Calculated properties

[r2SCAN] ordered NiIn0.5Al0.5 (P63/mmc, no. 194): 3p orbital population per Al atom (occupied states) = 2.2, EF-referenced center of mass of the occupied Al 3p partial DOS = -4.07 eV
[r2SCAN] SrZnGa (C2/m): 3d orbital population per Zn atom (occupied states) = 10, EF-referenced center of mass of the occupied Zn 3d partial DOS = -7.23 eV, 4s orbital population per Ga atom (occupied states) = 1.5, EF-referenced center of mass of the occupied Ga 4s partial DOS = -6.02 eV, 4p orbital population per Ga atom (occupied states) = 3.1, EF-referenced center of mass of the occupied Ga 4p partial DOS = -1.87 eV